Simulation summary

* tetragonal MgCo5Ga4(101) slab in P4/mmm, film thickness 11.2 Å: DFT (PBEsol) work function Φ 4.07 eV
* TaIr2, (010) film, about 12 Å thick, with Au for the outermost Ir: vdW-DF2 work function Φ 4.45 eV
* tetragonal LaSnO(100) slab in P4/nmm, film thickness 4.0 Å: DFT (r2SCAN) work function Φ 3.35 eV
* CeCu2Si2, (100) film, about 8 Å thick, with La for the outermost Ce: MS0 work function Φ 3.74 eV
* tetragonal Sc4RuZn(110) slab in P4/mmm, film thickness 9.1 Å: DFT (r2SCAN) work function Φ 3.67 eV
* tetragonal Nb4N5(110) slab in I4/m, film thickness 19.3 Å: r2SCAN+SOC work function Φ 3.41 eV
* tetragonal Mg6AuZn(100) slab in I4/mmm, film thickness 6.8 Å: hybrid DFT (HSE06) work function Φ 3.87 eV
* orthorhombic Hf2AlSi2(100) slab in Immm, film thickness 7.7 Å: DFT (r2SCAN) work function Φ 4.32 eV